Computed values

crystal  space group  case  theory  remark  result
wurtzite GaN  P6_3mc  Ca-P pair (Ca_Ga–P_N), charge 0, spin 1/2, about C3v symmetry, nucleus: Ga with 3 N at 1.91 to 1.95 Å and 1 P at 2.23 Å, 2.23 Å from the atom with the most spin, mean of 3 alike  HSE06  the isotropic part lacks core polarization  Fermi contact term for ⁶⁹Ga -54.4 MHz; anisotropic part (A∥ − a_iso)/2 of the ⁶⁹Ga hyperfine interaction 1.49 MHz
the reaction H2O* + F* → HF* + OH* on Mo(321) precovered with 10.8 F per nm²  -  1.11 nm² cell  rev-vdW-DF2  -  breaking O-H bond distance at the TS 1.14 Å; forming H-F bond distance at the TS 1.25 Å; magnitude of the TS imaginary frequency with the slab atoms held fixed 255 cm^-1; net atomic Bader charges summed over the adsorbate in the transition state -0.63 e; ZPE(TS) − ZPE(reactant state) -0.06 eV
reaction Ni(Me-amd)2* → Ni(CH3NC(CH3)NCH2)(Me-amd)* + H* on Al/Ni-terminated NiAl(110) precovered with 5.5 C2H5 per nm²  -  1.64 nm² cell, Me-amd: N,N'-dimethylacetamidinate  optB88-vdW//rev-vdW-DF2  the same calculation in rev-vdW-DF2 missed its lab check on clean surfaces' barriers; the layer rearranges into a lower form than its reference; the barrier may be far too high, as the path may not begin at the reactant's lowest pose; counts from the reactant's rearranged layer; the top may be too high, as its layer is in a higher form than the reactant's; the search may have missed a lower arrangement of the layer; getting through the layer probably has a higher barrier  forward barrier Ea,fwd, referenced to the adsorbed reactant 2.00 eV
ferroelectric orthorhombic (Pca2_1) Hf0.5Zr0.5O2(111) sandwiched between short-circuited Rh(111) electrodes  -  6 cation planes thick, ordered alloy, fcc Rh strained to fit the film, abrupt single-domain model, polarization counted from cubic fluorite, with 1/2 F added for each outermost cation at its top interface, polarized toward the top interface  r2SCAN+rVV10  not checked against measurements; rough, as the potential in the film isn't linear; the film became distorted at an interface  out-of-plane electric field in the film (negative when opposite to the polarization) 1.8 MV/cm